Calculated properties

According to BEEF-vdW, NiPTe [P3m1] has a N(E) within ~0.2 eV of E_F of 0.440 states/eV per atom and an avg. Fermi velocity v_F of 6.634 10⁵ m/s.